First-principles data

According to PBEsol, the perovskite phase of NaTaO$_{3}$ (film orientation (001), biaxial strain +2%, space group Cm (No. 8), pseudocubic frame with a ≤ b) (remark: not checked against measurements; the cell is polar, so this may be a frozen ferroelectric's response; the soft mode is very sensitive to the pseudopotentials) has a formal-charge ionic polarization of 14.2 μC/cm2. At the LDA level, a perovskite (CaTiO$_{3}$)_8 cell with 1 Ca missing and W occupying 1 of the Ti positions (lowest-energy config. found, stress = 0, SG P1, pseudocubic a ≤ b ≤ c) (remark: not checked against measurements; the perovskite cell's tilts and polarity may come from its cation order; the cell is polar, so this may be a frozen ferroelectric's response; includes local shifts around the defects) shows a formal-charge ionic polarization of 9.0 μC/cm2. At the PBEsol level, perovskite SrTiO$_{3}$:Ba,Zr (2 Ba_Sr + 2 Zr_Ti per 8 f.u.) (disorder modeled by one SQS, zero external stress, Cc space group, a ≤ b ≤ c in pseudocubic notation) (remark: not checked against measurements; the cell is polar, so this may be a frozen ferroelectric's response; omits the quantum motion that keeps real SrTiO3 non-polar; includes local shifts around the defects) shows a formal-charge ionic polarization of 20.3 μC/cm2.